When Ag1 Sc1 Y2 (Imm2, No. 44) is calculated with r2SCAN meta-GGA, the reflectivity (450 nm) is 49 %, the reflectivity (550 nm) is 53 %, the reflectivity (633 nm) is 47 % and the reflectivity (650 nm) is 47 %.
We ran r2SCAN meta-GGA on Ti3NbN (C2/m) and found that its atomic volume is 14.5 A^3/atom.
When the 119Sn Mössbauer parameters of Au3 Pd2 Sn2 (C2/m, No. 12) is calculated with r2SCAN meta-GGA, the Sn IS vs. CaSnO3 or SnO2 is 1.96 mm/s, the Mössbauer quadrupole splitting of tin is -0.66 mm/s, the principal component of the electric field gradient at the tin site is 7.24 ×10²¹ V/m² and the EFG asymmetry parameter η at the Sn site is 0.76.
We ran HSE06 hybrid DFT on Ag3TeS4 (Pmn21) and found that its calculated band gap Eg is 0.00 eV.
When B1 O6 Y3 (Cmc21, No. 36) is calculated with r2SCAN meta-GGA, the average QTAIM atomic volume of Y is 12.4 Å3, the average QTAIM atomic volume of B is 1.3 Å3 and the average QTAIM atomic volume of O is 13.9 Å3.
We ran r2SCAN meta-GGA on the 121Sb Mössbauer parameters of As1 Ni1 Sb1 (Pmn21, No. 31) and found that its δIS (Sb, rel. to InSb) is -1.01 mm/s, its quadrupole coupling eQV_zz at the Sb site is -4.38 mm/s, its principal component of the electric field gradient at the antimony site is 10.0 ×10²¹ V/m² and its EFG asymmetry parameter η at the Sb site is 0.48.
We ran r2SCAN meta-GGA on Sc4RhAu3 (Pmmm) and found that its Drude plasma frequency is 5.37 eV, its RMS Fermi velocity is 5.68 ×10⁵ m/s, its ρ0λ product is 10.1 ×10⁻¹⁶ Ω m², its minimum unscreened plasma frequency is 5.05 eV, its max. plasma freq. is 5.89 eV and its ρ0λ along the best axis is 8.90 ×10⁻¹⁶ Ω m².
When Ti2Cu3 (P4/nmm) is calculated with r2SCAN meta-GGA, the 400–700 nm absorption cross section per volume of a sphere in water in the small-particle limit is 14 μm²/μm³ and the 700–1350 nm absorption cross section per volume of a sphere in water in the small-particle limit is 4.1 μm²/μm³.
We ran r2SCAN meta-GGA on Ba3 O16 P4 Sc2 (P21/c, No. 14) and found that its elastic tensor component C44 is 29.7 GPa, its elastic tensor component C55 is 44.7 GPa, its elastic tensor component C66 is 64.8 GPa, its elastic tensor component C15 is 2.5 GPa, its elastic tensor component C25 is 8.9 GPa and its elastic tensor component C35 is -0.3 GPa.
When Ge3 Mg1 Pd4 Y2 (P-4m2, No. 115) is calculated with r2SCAN meta-GGA, the modulus of elasticity in shear is 29.7 GPa, the modulus of elasticity in tension is 82.0 GPa, the Poisson ratio is 0.38, the volumetric mass density is 7.57 g/cm^3, the B is 114 GPa and the universal anisotropy is 0.59.
We ran r2SCAN meta-GGA on Eu2V2O7 (C2/m) and found that its (ρλ)_max (worst transport axis) is 488 ×10⁻¹⁶ Ω m² and its spin polarization P of the electric current is 100 %.
When Ce1 Cs1 P2 S6 (P21/c, No. 14) is calculated with r2SCAN+rVV10, the elastic tensor component C44 is 19.8 GPa, the elastic tensor component C55 is 9.5 GPa, the elastic tensor component C66 is 7.6 GPa, the elastic tensor component C15 is 0.8 GPa, the elastic tensor component C25 is -2.5 GPa and the elastic tensor component C35 is -1.6 GPa.
We ran r2SCAN meta-GGA on Cr1 Mo5 Nb6 (Immm, No. 71) and found that its (ρλ)_max (worst transport axis) is 13.5 ×10⁻¹⁶ Ω m².
We ran r2SCAN meta-GGA on Ca2 Ir1 O6 Ru1 (C2/m, No. 12) and found that its atomic volume is 11.2 A^3/atom.
When Fe1 Ir2 Zn1 (P4/mmm, No. 123) is calculated with r2SCAN meta-GGA, the calculated band gap Eg is 0.00 eV.
We ran r2SCAN+U on Fe1 Mn2 O6 Sn1 (P1, No. 1) and found that its electron effective mass m* is 3.80 m₀.